Within PBE, δ-AuSn [P63/mmc] is found to have a density of states within about 0.2 eV of the Fermi level of 0.311 states/eV per atom and a mean Fermi velocity of 11.57 10⁵ m/s.
Mn3PtNi8 [P4/mmm] ((001)-plane biaxial strain: +2.4%) was studied in PBE, where its density of states within about 0.4 eV of the Fermi level equals 1.028 states/eV per atom, its spin polarisation near the Fermi level equals -4.42 %, its largest spin moment on one atom equals 3.431 μB, its energy relative to the unstrained cell equals 8.918 meV/atom and its mean in-plane stress, positive in tension equals 4.889 GPa.
CoIr2Si6 [Immm] was studied in PBE, where its energy of formation equals -0.46 eV per atom.
Within GFN1-xTB (tight binding), a two-dimensional (2D) nanosheet of ordered Mo0.5W0.5S2 (uniaxial strain of +3% in the sheet plane, transverse to the shortest primitive vector) is found to have a hole mass (harmonic mean over directions) of 1.051 m_e, an energy relative to the unstrained cell of 7.459 meV/atom and a uniaxial stress, positive in tension of 2.548 N/m.